Li4Sr3La5O12 (Pm, no. 6)
functional: r2SCAN+rVV10, for its lowest face
surface energy: 0.90 J/m^2
work function Φ: 2.47 eV

Hf3Al3C5 (P63/mmc, no. 194)
functional: DFT (r2SCAN)
shear modulus: 174 GPa
Young's modulus E: 411 GPa

Ag2Al2Te3Se (C2)
functional: r2SCAN+rVV10
volume: 28.7 Å^3/atom

BaNi4Sn12 (Im-3)
functional: DFT (r2SCAN)
net magnetic moment μ: 0.00 μB/atom